First-principles data

According to HSE06 on r2SCAN geometries, an O atom (bonded to 1 In and 2 Ga; 3.34 Å from the defect) at an O vacancy (charge +2; the missing O was bonded to 3 Ga; nearest metals Ga at 1.9 Å, Ga at 2.2 Å, Ga at 2.8 Å, Ga at 3.0 Å and Ga at 3.3 Å) in amorphous oxide of In and Ga in the atomic ratio 1:5 (remark: such values missed their lab check; a learned potential made the glass; includes a lasting rearrangement of the glass; the sign means little, as η is near 1) has a ¹⁷O quadrupolar coupling constant C_Q of -3.94 MHz.